* Al2O3 on Ga-terminated GaAs(001), Ga dangling bond (backed by two As and one O) (charge +1; 1.1 Å into the GaAs from the interface; nearest its centre are Ga at 0.0 Å, O at 1.9 Å and As at 2.3 Å) in a stack: PBEsol on HSE06 geometries (remark: atoms' shifts narrowly missed their lab check; one small model of the interface) initial-state Ga 2p binding energy shift due to the defect, for a single atom 0.0 Å from the defect centre 0.99 eV, initial-state O 1s binding energy shift due to the defect, for a single atom 1.9 Å from the defect centre 0.61 eV, initial-state As 3d binding energy shift due to the defect, for a single atom 2.3 Å from the defect centre 0.46 eV, initial-state As 3d binding energy shift due to the defect, for a single atom 2.4 Å from the defect centre 0.53 eV, initial-state Al 2p binding energy shift due to the defect, for a single atom 3.2 Å from the defect centre 0.39 eV, initial-state Ga 2p binding energy shift due to the defect, for a single atom 3.2 Å from the defect centre 0.28 eV
* (1$\bar{1}$00) GaN capped with SiO$_2$, Ga dangling bond (backed by three N) (charge +1; 1.0 Å into the GaN from the interface; nearest its centre are Ga at 0.0 Å, N at 1.9 Å and N at 1.9 Å) in a stack: PBEsol on HSE06 geometries (remark: atoms' shifts narrowly missed their lab check; one small model of the interface) initial-state Ga 2p binding energy shift due to the defect, for a single atom 0.0 Å from the defect centre 1.95 eV, defect-induced N 1s core-level binding energy shift (initial-state approximation, mean of 2 atoms at 1.9 Å from the defect centre, lower-valued of 2 groups there) 1.02 eV, defect-induced N 1s XPS binding energy shift in the initial-state approximation for the one atom of the higher-valued of 2 types located 1.9 Å from the center of the defect 1.08 eV, mean defect-induced chemical shift of the gallium 2p binding energy (initial state, 2 atoms at 3.0 Å from the defect centre) 0.69 eV, initial-state Si 2p binding energy shift due to the defect, for a single atom 3.1 Å from the defect centre 0.68 eV, mean defect-induced chemical shift of the gallium 2p binding energy (initial state, 2 atoms at 3.1 Å from the defect centre) 0.61 eV